DFT results

Within r²SCAN, ScHfPSe (R3m) is found to have a L* value of 68, a redness (a*) of 8, a CIE b* of 7 and a CIELAB chroma of 11.

LaNi6Ge4 (P-6m2) was studied in r²SCAN, where its ε_2^inter(0.5 eV) equals 78, its ε_2^inter(0.75 eV) equals 42, its ε_2^inter(1 eV) equals 27, its ε_2^inter(1.25 eV) equals 21, its ε_2^inter(1.5 eV) equals 21 and its ε_2^inter(2 eV) equals 18.

Within r2SCAN+rVV10, the radium uranium bromide RaUBr6 (Cc) is found to have a total magnetic moment per atom of 0.25 μB per atom.

Within r²SCAN, intermetallic ScHfInGa (P4mm) is found to have a ΔH_f of -0.47 eV per atom.

Within r²SCAN, Ca2TmTaO6 (P21/c) is found to have an electron effective mass of 1.10 m₀.

intermetallic NbNiSn (P63/mmc) was studied in r²SCAN, where its real part of the dielectric constant at a wavelength of 633 nm equals 5.1 and its imaginary part of the dielectric constant at a wavelength of 633 nm equals 19.

intermetallic Ti6MoRh5 (Cmmm) was studied in r²SCAN, where its reflectivity for light of wavelength 450 nm equals 55 %, its reflectivity for light of wavelength 550 nm equals 56 %, its reflectivity for light of wavelength 633 nm equals 55 % and its reflectivity for light of wavelength 650 nm equals 55 %.

Within r2SCAN+U, K2MnO7P2 (P21/c) is found to have a P–O nearest-neighbor distance of 1.51 angstrom, a Mn–O nearest-neighbor distance of 2.15 angstrom and a K–O nearest-neighbor distance of 2.72 angstrom.

At6Cs2LiY (Fm-3m) was studied in r2SCAN shifted to the HSE06 gap + SOC, where its n(0) equals 2.12, its ε_∞ equals 4.50, its refractive index at 589 nm equals 2.27, its reciprocal dispersive power equals 8.3, its photon energy at which the direct absorption coefficient reaches 1 μm⁻¹ equals 2.95 eV and its calculated blueshift of the absorption onset from the bandgap equals 0.05 eV.

AgIrF5 (C2/c) was studied in r2SCAN shifted to the HSE06 gap, where its calculated blueshift of the absorption onset from the bandgap equals 0.07 eV, its photon energy at which the direct absorption coefficient reaches 10 μm⁻¹ equals 2.47 eV, its α at 589 nm (direct transitions only) equals 0.00 per μm and its photovoltaic efficiency limit of a 0.5 μm film from direct optical transitions equals 16.1 %.

Within r2SCAN+U+rVV10, Cu2I2O4Sr3 (I4/mmm) is found to have an average atomic basin volume of strontium from Bader analysis of 16.4 Å³, an average atomic basin volume of copper from Bader analysis of 11.5 Å³, an average atomic basin volume of oxygen from Bader analysis of 12.8 Å³ and an average atomic basin volume of iodine from Bader analysis of 44.0 Å³.

the niobium molybdenum oxide Nb3MoO8 (Cm) was studied in r2SCAN+U, where its energy above the ground-state hull equals 108 meV per atom and its density ρ equals 5.01 g/cm3.

intermetallic LaY8 (Fmm2) was studied in r²SCAN, where its total magnetic moment per atom equals 0.23 μB per atom.

intermetallic LaScCu2 (R-3m) was studied in r²SCAN, where its reflectivity for light of wavelength 450 nm equals 51 %, its reflectivity for light of wavelength 550 nm equals 51 %, its reflectivity for light of wavelength 633 nm equals 59 % and its reflectivity for light of wavelength 650 nm equals 58 %.

Within r2SCAN+U, the sodium zinc cobalt fluoride Na2ZnCoF6 (P21/c) is found to have a B/G of 2.26, a P-wave velocity V_P of 5.53 km/s, a v_t of 2.92 km/s, an average speed of sound of 3.26 km/s, a characteristic Debye temperature Θ of 429 K and a theoretical minimum κ_L of 1.2 W/(m K).

the calcium scandium sulfide CaSc2S4 (Fd-3m) was studied in r²SCAN, where its m_e* (DOS) equals 1.1 m₀, its conduction-band effective DOS at room temperature equals 2.9e+19 cm^-3, its energy offset of the second conduction band from the first equals 0.00 eV, its hole effective mass m_p* equals 2.8 m₀, its density of states effective mass of holes equals 10 m₀ and its hole effective density of states (Nv) at room temperature equals 8.1e+20 cm^-3.

Ba6SeTe5 (C2/m) was studied in r2SCAN+rVV10, where its V/N equals 41.9 Å3/atom.

Within r²SCAN, the potassium palladium hydride K3Pd2H4 (Cmcm) is found to have a real part of the dielectric constant at a wavelength of 633 nm of 1.2 and an imaginary part of the dielectric constant at a wavelength of 633 nm of 1.2.

the calcium rhodium silicide CaRh6Si4 (P-6m2) was studied in r²SCAN, where its Rh–Si nearest-neighbor distance equals 2.42 angstrom and its Ca–Rh nearest-neighbor distance equals 3.05 angstrom.

zinc orthotitanate (Imma) was studied in r²SCAN, where its elastic stiffness constant C11 equals 258 GPa, its elastic stiffness constant C12 equals 99.2 GPa, its elastic stiffness constant C13 equals 151 GPa, its elastic stiffness constant C22 equals 343 GPa, its elastic stiffness constant C23 equals 135 GPa and its elastic stiffness constant C33 equals 227 GPa.

BaSrCaBr6 (P-31c) was studied in r2SCAN+rVV10, where its magnitude of the Sr quadrupole coupling constant equals 8.73 MHz, its highest Sr NQR frequency equals 1.46 MHz, its V_zz at the Ca nucleus equals 0.036 ×10²¹ V/m², its EFG asymmetry (Ca) equals 0.00, its magnitude of the Ca quadrupole coupling constant equals 0.036 MHz and its highest Ca NQR frequency equals 0.008 MHz.

Within r2SCAN+rVV10, La4OP2Sb (Cmcm) is found to have an ε_2^inter(3 eV) of 8.8 and an ε_2^inter(5 eV) of 6.0.

Within r²SCAN, the yttrium gallium silicide YGaSi (Imma) is found to have an average interband contribution to Im(ε) in the 800–2500 nm range of 39.

Within r²SCAN, the palladium germanide Pd5Ge3 (C2/c) is found to have an orbital-resolved DOS at E_F for Pd 4d (eV⁻¹ per Pd atom) of 0.23, an orbital-resolved DOS at E_F for Ge 4s (eV⁻¹ per Ge atom) of 0.058 and an orbital-resolved DOS at E_F for Ge 4p (eV⁻¹ per Ge atom) of 0.36.